First-principles data

monoclinic Ga₂O₃, F-on-O substitution paired with a Fe-on-Ga substitution, in its lowest form at each charge by hybrid DFT (HSE06) (remark: not checked against measurements) → relaxation volume in charge state 0 5.6 Å3
cubic Y2O3 (Ia-3), Ge on Y's site next to interstitial H, in its lowest form at each charge by DFT (r2SCAN) (remark: the pair may not be bound; not checked against measurements) → relaxation volume ΔV_rel of the -2 charge state, Fermi energy at the valence band edge 10.6 Å3, relaxation volume in charge state -2 with the Fermi level at the conduction band minimum 1.9 Å3, (dE_f/dε_∥)_min over orientations, (001) biaxial strain, tension positive, q = -2, E_F = E_VBM -119 meV/%, upper bound over defect orientations of the formation energy change per unit tensile biaxial strain in the (001) plane, charge -2, Fermi level at VBM -80 meV/%, strain sensitivity of the defect formation energy under [110] uniaxial tensile stress, signed minimum over orientations (q = -2, Fermi level at VBM) -76 meV/%, strain coefficient of the formation energy (tension positive) for uniaxial loading along [110] with free lateral relaxation, most positive over orientations, charge -2, Fermi level at E_V 12 meV/%